r2SCAN meta-GGA predicts that Sr$_2$TeSeV$_4$O$_{16}$ [C2/m] (ε_[100] = +0.5%, uniaxial) has an electron effective mass m* of 1.12 m₀.
PBEsol+SOC predicts that Sc$_4$BiSe$_3$ [Pmmm] has a calculated E$_{gap}$ of 0.00 eV.
r2SCAN meta-GGA predicts that Ir2Ge3 [C2/c] (on the lattice of Co2Ge3) has a mean nearest-neighbour (NN) spacing of 2.287 Å and a ⟨d$_{NN}$⟩ (Ir site, 6-fold coordination) of 2.374 Å.
DFT (PBEsol) gives LiLa$_2$AuO$_2$Se$_2$ [P$\bar{4}$m2] a lattice parameter along the a axis of 4.084 Å, a length of lattice vector c of 8.927 Å, a density of 7.491 g/cm^3 and a mean nearest-neighbour (NN) spacing of 2.502 Å.
r2SCAN meta-GGA gives ZrAuGa [P6$_3$/mmc] an E$_{form}$ of -0.63 eV atom⁻¹.
DD-RSH-CAM predicts that Mg2GeO4 [Fd-3m] (at 5 GPa) has a calculated direct band gap of 7.488 eV. When Mg2GeO4 (spinel, Fd-3m) is measured, the optical gap is 5.1 eV (film, spectroscopic ellipsometry).
HSE06+D3 predicts that nitrogen [C2/c] has a d$_{min}$(N–first shell) of 1.102 Å and a longest N bond length in the first coordination shell of 1.102 Å.
r2SCAN meta-GGA predicts that In$_2$Al$_5$As$_4$Sb$_3$ [R3m] (remark: doubtful: the gap is so narrow that the bands may be crossed or inverted) has a calculated E$_{gap}$ of 0.06 eV.
PET-MAD-S 1.6 (machine-learned potential) gives ZnHfN$_2$ [I4$_1$/amd] a lowest Γ-point phonon frequency excluding acoustic modes (imaginary reported as negative) of -105.8 cm^-1.
r2SCAN meta-GGA gives lithium orthovanadate [P2/c] (ε_[010] = -3%, uniaxial) an electron effective mass m* of 3.26 m₀.
r2SCAN meta-GGA gives VMo$_3$S$_7$Se [Cm] (ε_[001] = -2%, uniaxial) a D(E) averaged from about 0.4 eV below to about 0.4 eV above E$_F$ of 0.294 states/eV per atom.
rev-vdW-DF2 gives Sn3O4 [P21/c] (+1.5% uniaxial strain along [001], other dimensions held) (remark: doubtful) a directionally averaged hole effective mass (harmonic mean) of 2.721 m₀.
HSE06 hybrid DFT predicts that Ru$_3$CoNiAl$_5$ [P4mm] (P = 12 GPa) has an atomic volume of 11.9 Å³ per atom.
B1WC gives BaYLiTe3 [P21/m] (on the lattice of BaYLiSe3) a calculated direct band gap of 1.131 eV.
MS-PBEl gives V$_4$N [Pm$\bar{3}$m] an atomic volume of 12.1 Å³ per atom.
r²SCAN+D4 gives Ag$_2$UO$_4$ [Cmmm] a calculated E$_{gap}$ of 0.99 eV.